{"compound": "hexagonal SrPtSb", "space_group": "P6̄m2, no. 187", "system": "(112̄0) slab, 6.8 Å slab", "method": "MS-B86bl", "remark": "doubtful: it includes the strain energy of another functional's geometry", "γ_surf [J/m²]": 0.92}
{"compound": "TaWN", "space_group": "P4/nmm", "system": "(100) surface, 4.6 Å film", "method": "HSE06", "remark": "doubtful: it includes the strain energy of another functional's geometry", "γ_surf [J/m²]": 3.65}
{"compound": "orthorhombic MnFeNi₂", "space_group": "Pmmm, no. 47", "system": "(110) slab, 8.1 Å slab", "method": "PBEsol", "remark": "not the ground state", "γ_surf [J/m²]": 2.47}
{"compound": "Ba4Zn2In", "space_group": "R-3m", "system": "(10-11) surface, 14.6 Å film", "method": "vdW-DF", "remark": "doubtful: it includes the strain energy of another functional's geometry", "γ_surf [J/m²]": 0.63}
{"compound": "Mn2GeO4", "space_group": "Pbam", "system": "(010) surface, 9.3 Å film", "method": "HSE06", "remark": "not the ground state", "γ_surf [J/m²]": 1.05}
{"compound": "tetragonal CaMgGa₂Al", "space_group": "I4̄m2, no. 119", "system": "(100) slab, 8.5 Å slab", "method": "r2SCAN+rVV10", "γ_surf [J/m²]": 1.14}
{"compound": "orthorhombic Sr₂SnO₄ (strontium orthostannate)", "space_group": "Cmce, no. 64", "system": "(110) slab, 10.4 Å slab", "method": "r2SCAN", "γ_surf [J/m²]": 1.35}
{"compound": "TiV6Mo5", "space_group": "Cmmm", "system": "(010) surface, 12.9 Å film", "method": "HSE06", "remark": "doubtful: it includes the strain energy of another functional's geometry", "γ_surf [J/m²]": 2.91}
{"compound": "AgCuO2", "space_group": "P21/c", "system": "(001) surface, 9.6 Å film", "method": "HISS+SOC", "remark": "doubtful: it includes the strain energy of another functional's geometry", "γ_surf [J/m²]": 1.67}
{"compound": "monoclinic Zr₃Se₄", "space_group": "C2/m, no. 12", "system": "(110) slab, 10.4 Å slab", "method": "r2SCAN", "γ_surf [J/m²]": 0.78}
{"compound": "rhombohedral HfAuN", "space_group": "R3̄m, no. 166", "system": "(101̄1) slab, 12.1 Å slab", "method": "HSE06", "remark": "doubtful: it includes the strain energy of another functional's geometry", "γ_surf [J/m²]": 1.22}
{"compound": "trigonal ZrNiAuAl", "space_group": "P3̄m1, no. 164", "system": "(101̄0) slab, 3.7 Å slab", "method": "PBEsol", "γ_surf [J/m²]": 2.24}